Calculations on MnCr2VO6 in P1 with r²SCAN+U yield a calculated energy band gap of 0.60 eV.
Calculations on KTlVCl4 in I4mm with r²SCAN+U+rVV10 yield a calculated energy band gap of 2.89 eV.